* La–Tl pair (neutral atoms, isolated), lowest-energy electronic solution found, vs. two non-interacting atoms: scalar-relativistic ωB97M-V (remark: not checked against measurements) V(r = 0.9 Å) 588.2 eV, V(r = 1 Å) 371.5 eV, V(r = 1.1 Å) 238.2 eV
* Co–Ir pair (neutral atoms, isolated), lowest-energy electronic solution found, vs. two non-interacting atoms: scalar-relativistic CCSD(T) (remark: not checked against measurements; lacks spin-orbit coupling, which matters here; less sure, as one determinant describes the pair poorly) V(r = 1.5 Å) 9.689 eV, V(r = 1.6 Å) 4.998 eV, V(r = 1.8 Å) -0.296 eV
* F–Ne pair (neutral atoms, isolated), lowest-energy electronic solution found, vs. two non-interacting atoms: scalar-relativistic ωB97M-V (remark: not checked against measurements) V(r = 0.7 Å) 74.08 eV, V(r = 0.8 Å) 45.20 eV, V(r = 0.9 Å) 29.91 eV, V(r = 1 Å) 21.66 eV, V(r = 1.1 Å) 15.22 eV, V(r = 1.2 Å) 9.569 eV
* V–Y pair (neutral atoms, isolated), lowest-energy electronic solution found, vs. two non-interacting atoms: scalar-relativistic ωB97M-V (remark: not checked against measurements) V(r = 2 Å) 0.141 eV, V(r = 2.2 Å) -0.311 eV
* Sc–Ba pair (neutral atoms, isolated), lowest-energy electronic solution found, vs. two non-interacting atoms: scalar-relativistic LDA (remark: not checked against measurements) V(r = 1.2 Å) 79.63 eV, V(r = 1.3 Å) 54.39 eV, V(r = 1.4 Å) 37.54 eV, V(r = 1.5 Å) 25.44 eV, V(r = 1.6 Å) 17.07 eV, V(r = 1.8 Å) 7.204 eV
* Fe–Zr pair (neutral atoms, isolated), lowest-energy electronic solution found, vs. two non-interacting atoms: scalar-relativistic r²SCAN (remark: not checked against measurements) V(r = 0.25 Å) 10591.2 eV, V(r = 0.3 Å) 6957.6 eV, V(r = 0.35 Å) 4622.4 eV, V(r = 0.4 Å) 3212.4 eV, V(r = 0.45 Å) 2304.4 eV, V(r = 0.5 Å) 1681.3 eV
* Na–Sr pair (neutral atoms, isolated), lowest-energy electronic solution found, vs. two non-interacting atoms: scalar-relativistic ωB97M-V (remark: not checked against measurements) V(r = 3 Å) 0.235 eV, V(r = 3.25 Å) 0.001 eV, V(r = 3.5 Å) -0.104 eV
* Rb–Lu pair (neutral atoms, isolated), lowest-energy electronic solution found, vs. two non-interacting atoms: scalar-relativistic CCSD(T) (remark: not checked against measurements) V(r = 1 Å) 219.3 eV, V(r = 1.1 Å) 145.1 eV, V(r = 1.2 Å) 97.16 eV, V(r = 1.3 Å) 66.33 eV, V(r = 1.4 Å) 46.20 eV, V(r = 1.5 Å) 32.72 eV